r2SCAN gives neutral tin on the silicon site (site 1 of 3) in Ge8 Si7 Sn1 [#156] (32-atom cell) a mean outward NN displacement Δr around the defect of 0.142 Å and a maximum host-atom displacement Δr_max of 0.180 Å.
PBEsol gives Si1 Ta1 V1 [#129] a volume of 14.3 A^3/atom.
HSE06 predicts that the (10-10) surface of Ca3AuIn3Ge2 [P-62m] (12.7 Å film) has an electron work function of 3.20 eV.
PBEsol predicts that the (0001) surface plane of Ni3 W1 [#194] (4.2 Å film) has a surface formation energy of 2.41 J/m^2.
PBEsol+DMFT gives Si substituting for Sb in A15 V3Sb [Pm-3n] (1 in 8) a largest paramagnetic-state d-shell local moment at long times of 0.162 μB and a max. d-shell μ_inst of 1.913 μB.
LDA gives a niobium atom occupying a titanium lattice site (next to 6 Al, 2 Cu and 4 Ti) in Al5 Cu1 Ti6 [#65] (1 in 18) a density of states N(E) averaged over approximately E_F ± 0.4 eV of 0.904 states/eV per atom.
vdW-DF2 predicts that an arsenic atom occupying a ruthenium lattice site in Al3 Ru2 [#139] (10% As) has a density of states N(E) averaged over approximately E_F ± 0.4 eV of 0.315 states/eV per atom.
MS-PBEl predicts that O substituting for C (4-fold site) in Zr2Al2Si2C5 [R-3m] (1 in 15) has a density of states N(E) averaged over approximately E_F ± 0.4 eV of 0.153 states/eV per atom.
HSE03 gives Ag substituting for Pt in La4Pt [I4/m] (1 in 5) a density of states N(E) averaged over approximately E_F ± 0.4 eV of 1.149 states/eV per atom.
BLYP predicts that the (11-20) surface plane of La1 S2 Y1 [#166] (5.9 Å film) has a density of states N(E) averaged over approximately E_F ± 0.2 eV of 0.603 states/eV per atom.
vdW-DF-cx gives Y5Si3 [P63/mcm] a density of states N(E) averaged over approximately E_F ± 0.4 eV of 0.665 states/eV per atom.
HSE06 predicts that the (100) surface of In2PAs [Pmn21] (4.2 Å film) has an electron affinity of 3.33 eV.
optB88-vdW predicts that a neutral aluminum-site vacancy in Al2 Au4 La1 Zn1 [#166] (32-atom cell) has a density of states N(E) averaged over approximately E_F ± 0.4 eV of 0.396 states/eV per atom.
r2SCAN predicts that the (11-20) surface plane of Co2 P2 Ti1 [#164] (3.6 Å film) has a density of states N(E) averaged over approximately E_F ± 0.2 eV of 0.505 states/eV per atom, a spin polarization P close to the Fermi level of -40.50 % and a maximum spin magnetic moment on a single atom of 1.682 μB.
r2SCAN gives a gallium atom occupying a magnesium lattice site in As2 Ge1 Mg1 [#122] (1 in 8) a unit-cell parameter a of 5.950 Å, a length of lattice vector c of 11.12 Å, an average of the 4 shortest interatomic distances from the doping site of 2.505 Å and a relative change in volume per atom of -0.195 %.
HSE06 gives the (11-20) surface of IrCu3Al6 [P3m1] (4.1 Å film) an electron work function of 4.66 eV.